First-principles data

crystal; system; theory; remark; result
O₂/TiN(100) adsorption system with a bare substrate; molecular adsorbate, areal density 0.86 nm⁻²; r2SCAN+rVV10; -; "energy cost of deforming the surface to its adsorbed geometry 1.28 eV; E_def(adsorbate) 1.07 eV; ΔE_int of the deformed adsorbate and slab -5.56 eV; non-local van der Waals contribution to the adsorption energy -0.14 eV; change in zero-point energy upon adsorption 0.06 eV; largest harmonic wavenumber of the adsorbed species 888 1/cm"
HCl adsorbed on 4H-SiC(0001), with one OH on each top Si atom; coverage 1.02 per nm², intact; r2SCAN+rVV10; an idealized termination; "energy cost of deforming the surface to its adsorbed geometry 0.06 eV; E_def(adsorbate) 0.02 eV; ΔE_int of the deformed adsorbate and slab -0.42 eV; non-local van der Waals contribution to the adsorption energy -0.11 eV; change in zero-point energy upon adsorption 0.06 eV; largest harmonic wavenumber of the adsorbed species 2485 1/cm"
Sn(NMe2)4 adsorbed on Si0.5Ge0.5(100)-(2×1), with one Cl on each dimer atom; coverage 0.82 per nm², intact; r2SCAN+rVV10; "the gap nearly closes, so it's sensitive to the cell and method; one random arrangement of the alloy"; "energy cost of deforming the surface to its adsorbed geometry 0.00 eV; E_def(adsorbate) 0.00 eV; ΔE_int of the deformed adsorbate and slab -0.58 eV; non-local van der Waals contribution to the adsorption energy -0.42 eV"
Co(CO)₃(NO) on a distorted clean cubic TaN(100) surface; molecular adsorbate, areal density 0.65 nm⁻²; r2SCAN+rVV10; "a lower magnetic state wasn't used; distant slab atoms move, so it may depend on the cell's size; the thin slab distorts; the surface is metastable, as it has a lower form"; "energy cost of deforming the surface to its adsorbed geometry 4.14 eV; E_def(adsorbate) 5.39 eV; ΔE_int of the deformed adsorbate and slab -13.88 eV; non-local van der Waals contribution to the adsorption energy -0.66 eV"
MgCp2 adsorbed on a free sheet of graphene; molecular adsorbate, areal density 0.77 nm⁻²; r2SCAN+rVV10; -; "energy cost of deforming the surface to its adsorbed geometry 0.00 eV; E_def(adsorbate) 0.00 eV; ΔE_int of the deformed adsorbate and slab -0.46 eV; non-local van der Waals contribution to the adsorption energy -0.34 eV"
SiMe3(NEt2) adsorbed on amorphous Si3N4 with 4.3 NH2 and 4.3 NH per nm²; molecular adsorbate, areal density 0.86 nm⁻²; r2SCAN+rVV10; "one small patch, and a learned potential made the glass; the surface is metastable, as it has a lower form"; "energy cost of deforming the surface to its adsorbed geometry 0.08 eV; E_def(adsorbate) 0.08 eV; ΔE_int of the deformed adsorbate and slab -0.95 eV; non-local van der Waals contribution to the adsorption energy -0.55 eV"
BMe3 adsorbed on α-cristobalite SiO2(101) with 4.9 single silanols per nm²; molecular adsorbate, areal density 0.61 nm⁻²; r2SCAN+rVV10; -; "energy cost of deforming the surface to its adsorbed geometry 0.05 eV; E_def(adsorbate) 0.05 eV; ΔE_int of the deformed adsorbate and slab -0.52 eV; non-local van der Waals contribution to the adsorption energy -0.24 eV"
Cu(111) with adsorbed SiH₃(OH) and no other surface species or termination layer; molecular adsorbate, areal density 1.14 nm⁻²; r2SCAN+rVV10; at best metastable, as a reacted form is lower in r2SCAN+rVV10; "energy cost of deforming the surface to its adsorbed geometry 0.07 eV; E_def(adsorbate) 1.32 eV; ΔE_int of the deformed adsorbate and slab -2.16 eV; non-local van der Waals contribution to the adsorption energy -0.30 eV; change in zero-point energy upon adsorption -0.04 eV; largest harmonic wavenumber of the adsorbed species 3745 1/cm"
Si(OEt)4 adsorbed on bare Rh(111); molecular adsorbate, areal density 1.01 nm⁻²; r2SCAN+rVV10; -; "energy cost of deforming the surface to its adsorbed geometry 0.06 eV; E_def(adsorbate) 0.27 eV; ΔE_int of the deformed adsorbate and slab -2.17 eV; non-local van der Waals contribution to the adsorption energy -1.08 eV"
B₂H₆/AlN(101̄0) adsorption system with a bare substrate; molecular adsorbate, areal density 1.08 nm⁻²; r2SCAN+rVV10; at best metastable, as a reacted form is lower in r2SCAN+rVV10; "energy cost of deforming the surface to its adsorbed geometry 0.05 eV; E_def(adsorbate) 0.10 eV; ΔE_int of the deformed adsorbate and slab -1.05 eV; non-local van der Waals contribution to the adsorption energy -0.23 eV"
Ir(111) with adsorbed CF₃COOH and no other surface species or termination layer; molecular adsorbate, areal density 0.98 nm⁻²; r2SCAN+rVV10; -; "energy cost of deforming the surface to its adsorbed geometry 0.17 eV; E_def(adsorbate) 2.94 eV; ΔE_int of the deformed adsorbate and slab -4.05 eV; non-local van der Waals contribution to the adsorption energy -0.51 eV"
Si₂H₆ on fluorinated alpha-Al₂O₃(0001) with 15.3 bridge-bonded F per nm²; molecular adsorbate, areal density 0.73 nm⁻²; r2SCAN+rVV10; -; "energy cost of deforming the surface to its adsorbed geometry 0.00 eV; E_def(adsorbate) 0.03 eV; ΔE_int of the deformed adsorbate and slab -0.24 eV; non-local van der Waals contribution to the adsorption energy -0.19 eV"
AlMe2Cl adsorbed on GaN(0001), with three Cl for every four top Ga atoms; molecular adsorbate, areal density 0.95 nm⁻²; r2SCAN+rVV10; "the slab has an unscreened polarization field; at best metastable, as a reacted form is lower in r2SCAN+rVV10; a bond of the surface opens"; "energy cost of deforming the surface to its adsorbed geometry 1.97 eV; E_def(adsorbate) 2.47 eV; ΔE_int of the deformed adsorbate and slab -5.16 eV; non-local van der Waals contribution to the adsorption energy -0.39 eV"
Si₂H₆ on amorphous HfO₂ with 6.7 OH/nm²; molecular adsorbate, areal density 0.84 nm⁻²; r2SCAN+rVV10; one small patch, and a learned potential made the glass; "energy cost of deforming the surface to its adsorbed geometry 0.02 eV; E_def(adsorbate) 0.01 eV; ΔE_int of the deformed adsorbate and slab -0.63 eV; non-local van der Waals contribution to the adsorption energy -0.36 eV"
TiF₄-adsorbed hydroxylated m-ZrO₂ (1̄11) surface, 4.5 bridging OH groups/nm²; molecular adsorbate, areal density 0.75 nm⁻²; r2SCAN+rVV10; a bond of the surface opens; "energy cost of deforming the surface to its adsorbed geometry 1.33 eV; E_def(adsorbate) 2.05 eV; ΔE_int of the deformed adsorbate and slab -6.50 eV; non-local van der Waals contribution to the adsorption energy -0.34 eV; change in zero-point energy upon adsorption 0.04 eV; largest harmonic wavenumber of the adsorbed species 701 1/cm"
NEt3 adsorbed on Ru(0001), with a quarter layer of O in hcp hollows (2×2); molecular adsorbate, areal density 0.99 nm⁻²; r2SCAN+rVV10; -; "energy cost of deforming the surface to its adsorbed geometry 0.02 eV; E_def(adsorbate) 0.25 eV; ΔE_int of the deformed adsorbate and slab -1.49 eV; non-local van der Waals contribution to the adsorption energy -0.65 eV"
HfCp2Cl2 adsorbed on Si(100)-(2×1), with one Cl on each dimer atom; molecular adsorbate, areal density 0.85 nm⁻²; r2SCAN+rVV10; -; "energy cost of deforming the surface to its adsorbed geometry 0.01 eV; E_def(adsorbate) 0.00 eV; ΔE_int of the deformed adsorbate and slab -0.53 eV; non-local van der Waals contribution to the adsorption energy -0.39 eV"
trimethylaluminium on clean ZrN(100); molecular adsorbate, areal density 0.73 nm⁻²; r2SCAN+rVV10; -; "energy cost of deforming the surface to its adsorbed geometry 0.16 eV; E_def(adsorbate) 0.87 eV; ΔE_int of the deformed adsorbate and slab -3.64 eV; non-local van der Waals contribution to the adsorption energy -0.49 eV"
RuCp2 adsorbed on bare RuO2(110); coverage 0.85 per nm², intact; r2SCAN+rVV10; "the slab's magnetism is unchecked; the slab's magnetism is probably much exaggerated"; "energy cost of deforming the surface to its adsorbed geometry 0.16 eV; E_def(adsorbate) 0.08 eV; ΔE_int of the deformed adsorbate and slab -1.50 eV; non-local van der Waals contribution to the adsorption energy -0.62 eV"
Hf(NMe2)4 adsorbed on a free monolayer of WS2; molecular adsorbate, areal density 0.72 nm⁻²; r2SCAN+rVV10; -; "energy cost of deforming the surface to its adsorbed geometry 0.00 eV; E_def(adsorbate) 0.10 eV; ΔE_int of the deformed adsorbate and slab -0.81 eV; non-local van der Waals contribution to the adsorption energy -0.65 eV"
(CH3)2AlCl adsorbed on unterminated Mo(110); molecular adsorbate, areal density 0.89 nm⁻²; r2SCAN+rVV10; at best metastable, as a reacted form is lower in r2SCAN+rVV10; "energy cost of deforming the surface to its adsorbed geometry 0.16 eV; E_def(adsorbate) 0.70 eV; ΔE_int of the deformed adsorbate and slab -3.16 eV; non-local van der Waals contribution to the adsorption energy -0.54 eV"
B₂H₆ adsorbed at the bare (101) facet of anatase-phase TiO₂; molecular adsorbate, areal density 0.86 nm⁻²; r2SCAN+rVV10; -; "energy cost of deforming the surface to its adsorbed geometry 0.04 eV; E_def(adsorbate) 0.01 eV; ΔE_int of the deformed adsorbate and slab -0.51 eV; non-local van der Waals contribution to the adsorption energy -0.21 eV"
HBr on free-standing monolayer MoS₂ with 1/16 of the top-layer S atoms removed; molecular adsorbate, areal density 0.72 nm⁻²; r2SCAN+rVV10; -; "energy cost of deforming the surface to its adsorbed geometry 0.00 eV; E_def(adsorbate) 0.01 eV; ΔE_int of the deformed adsorbate and slab -0.28 eV; non-local van der Waals contribution to the adsorption energy -0.16 eV; change in zero-point energy upon adsorption 0.02 eV; largest harmonic wavenumber of the adsorbed species 2407 1/cm"
NF3 adsorbed on bare bixbyite In2O3(111); coverage 0.56 per nm², intact; r2SCAN+rVV10; at best metastable, as a reacted form is lower in r2SCAN+rVV10; "energy cost of deforming the surface to its adsorbed geometry 0.00 eV; E_def(adsorbate) 0.02 eV; ΔE_int of the deformed adsorbate and slab -0.47 eV; non-local van der Waals contribution to the adsorption energy -0.21 eV; change in zero-point energy upon adsorption 0.02 eV; largest harmonic wavenumber of the adsorbed species 1065 1/cm"